DFT results

1. C16H22S8 in P-1: HSE06+D3(BJ) (remark: doubtful: the cell isn't fully relaxed) calculated energy gap 1.84 eV
2. SnIn2Pd6Sb in P-6m2, lattice fixed to that of Ni6In2SnSb: r²SCAN-L calculated energy gap 0.00 eV
3. Fe5W in P-62m: optB88-vdW (remark: doubtful) calculated energy gap 0.00 eV
4. InCu6V in P4/mmm, lattice fixed to that of VPd6In: optB88-vdW calculated energy gap 0.00 eV
5. VTaNb2Ge2 in Immm, lattice fixed to that of Hf2TaVGe2: DFT-HSE06 calculated energy gap 0.00 eV
6. AuHf3N in Pm-3m, -2% equibiaxial strain in (110): DFT-r2SCAN calculated energy gap 0.00 eV
7. LiScPdGe in P-43m, -1.5% biaxial strain in the (111) plane: EV93 calculated energy gap 0.00 eV
8. RhAgCs2Cl6 in Fm-3m: DFT-PBEsol calculated energy gap 0.44 eV
9. C20H14N2S6 in P21/c, at 4.5 GPa: rVV10 calculated energy gap 0.39 eV
10. AuCa2O2I in R-3m: HSE03 calculated energy gap 2.88 eV
11. Ga3Sc5N8 in Cmm2: GLLB-SC calculated energy gap 2.71 eV
12. SrAs4O6Br2 in I4/mmm: r²SCAN+D3(BJ) calculated energy gap 0.00 eV
13. CaSrAs4 in C2/m: DFT-r2SCAN calculated energy gap 0.00 eV
14. NiPtRu2Si4 in Amm2: DFT-PBEsol calculated energy gap 0.00 eV
15. Pt5SSe8Te in P3m1, +1.5% equibiaxial strain in (0001): r²SCAN+D3(BJ) calculated energy gap 0.00 eV
16. Ga2InZnBa in Imm2: DFT-HSE06 calculated energy gap 0.00 eV